DFT results

* Nb(CH3O)3 on Si-terminated NbSi2(10-12): RPBE//rev-vdW-DF2 (remark: the same calculation in rev-vdW-DF2 missed its lab check) formation energy (against Nb(s), CH4(g), H2O(g) and H2(g)) 1.52 eV
* CH3C(C)C(CH)CH3 adsorbed on Ru/Si-terminated CsCl-type RuSi(110): RPBE//rev-vdW-DF2 (remark: the same calculation in rev-vdW-DF2 missed its lab check) formation energy (against CH4(g) and H2(g)) 8.18 eV
* SiH3 on Mo(110) with 2.9 preadsorbed (CH3)3CN per nm², 1.75 nm² of surface per periodic cell: RPBE//rev-vdW-DF2 (remark: the same calculation in rev-vdW-DF2 missed its lab check on clean surfaces; an adsorbed state may be short-lived) formation energy (against SiH4(g) and H2(g)) -1.06 eV
* single N-for-O substitution in a low-density model of amorphous InGaZnO4 at 5.53 g/cm³, O site originally coordinated by Zn (1.98 Å) and three In (2.15, 2.40, 2.40 Å), EF at the CBM, referenced to ½N2 and ½O2: hybrid DFT (HSE06) (remark: a learned potential made the glass; not checked against measurements, and a related check on crystals missed; one site in one model) formation energy (charge +1) 4.65 eV, formation energy (charge -1) 3.94 eV
* fluorine-on-oxygen substitutional defect in amorphous indium-gallium-zinc oxide (In:Ga:Zn molar ratio of 2:1:1), at an O site with original Zn–O bonds of 1.91 and 1.95 Å and In–O bonds of 2.13 and 2.14 Å, EF at the CBM, referenced to ½F2 and ½O2: hybrid DFT (HSE06) (remark: a learned potential made the glass; not checked against measurements; one site in one model; may include the glass's own relaxation) formation energy (charge +1) -0.46 eV
* CCO adsorbed on Cu(111): r2SCAN+rVV10//rev-vdW-DF2 (remark: the same calculation in rev-vdW-DF2 missed its lab check) formation energy (against CH4(g), H2O(g) and H2(g)) 4.00 eV
* CH3C(C)CH adsorbed on Ir(111): optB88-vdW//rev-vdW-DF2 (remark: the same calculation in rev-vdW-DF2 missed its lab check) formation energy (against CH4(g) and H2(g)) 3.36 eV
* Al(CH3)I adsorbed on Al-terminated Al3Ta(110): RPBE//rev-vdW-DF2 (remark: the same calculation in rev-vdW-DF2 missed its lab check) formation energy (against Al(s), CH4(g), HI(g) and H2(g)) -0.83 eV
* surface-bound CNH2 on silicon-terminated C54-TiSi2(111): optB88-vdW//rev-vdW-DF2 (remark: the same calculation in rev-vdW-DF2 missed its lab check) formation energy (against CH4(g), NH3(g) and H2(g)) 1.81 eV
* RuCl(CO)3 on Al-terminated RuAl(100): rev-vdW-DF2 (remark: this method missed its lab check; some starts fell apart, so it may be short-lived) formation energy (against Ru(s), CH4(g), H2O(g), HCl(g) and H2(g)) 2.75 eV
* Al(N(CH3)2)Cl adsorbed on Al/Co-terminated CoAl(110): rev-vdW-DF2 (remark: this method missed its lab check) formation energy (against Al(s), CH4(g), NH3(g), HCl(g) and H2(g)) -1.59 eV
* SiH2I adsorbed on Si-terminated CoSi2(111) precovered with 6.3 I per nm², 1.12 nm² of surface per periodic cell: rev-vdW-DF2 (remark: this method missed its lab check on clean surfaces) formation energy (against SiH4(g), HI(g) and H2(g)) -1.01 eV, change in adsorption energy from the clean surface (positive if weaker) 0.79 eV
* F interstitial in amorphous In-Ga-Zn-O (In:Ga:Zn = 4:2:3), fluoride site at q = -1, bond lengths F–Ga 2.14 Å and F–In 2.16 Å, EF at the CBM, referenced to ½F2: DD-PBE0 (remark: a learned potential made the glass; not checked against measurements; one site in one model) formation energy (charge -1) -3.88 eV
* Ti(C2H4)Cl3 adsorbed on Al-terminated γ-TiAl(110): optB88-vdW//rev-vdW-DF2 (remark: the same calculation in rev-vdW-DF2 missed its lab check) formation energy (against Ti(s), CH4(g), HCl(g) and H2(g)) -4.21 eV
* CCHCHCHO/Ru(10-11): r2SCAN+rVV10//rev-vdW-DF2 (remark: the same calculation in rev-vdW-DF2 missed its lab check) formation energy (against CH4(g), H2O(g) and H2(g)) 3.23 eV
* amorphous indium gallium oxide (1:1 In:Ga) with one O replaced by F, O site originally coordinated by Ga (2.02 Å) and three In (2.09, 2.17, 2.33 Å), EF at the CBM, referenced to ½F2 and ½O2: DD-PBE0 (remark: a learned potential made the glass; not checked against measurements; one site in one model; the ion has left its site, so it's more like an interstitial near a neutral vacancy) formation energy (charge -1) -0.38 eV